At the rev-vdW-DF2 level, the band of the bend of OH bonded to Si (the 3rd highest in wavenumber of 3 such; one mode per cell) at the reacting site before the step O-H* + O-Si(nPr)Cl2* → (O)2Si(nPr)Cl* + HCl (earlier: Si(nPr)Cl3 binds at O-H and loses Cl as HCl) on a-SiO2 terminated by OH at an areal density of 4.1 nm⁻² (1.5 nm² cell) (remark: not checked against measurements; one small patch, and a learned potential made the glass) shows an IR intensity per cell from the dynamic dipole normal to the surface of 23 km/mol.